Computed values

| Crystal | System | Theory | Remark | NQCC C_Q for ¹⁷O [MHz] |
|---|---|---|---|---|
| amorphous InGaZnO4 | O atom (bonded to 2 In and 1 Ga at 1.83 to 2.21 Å), defect-free, quenched sample 8 | r2SCAN with semicore states | such values missed their lab check; a learned potential made the glass | -5.01 |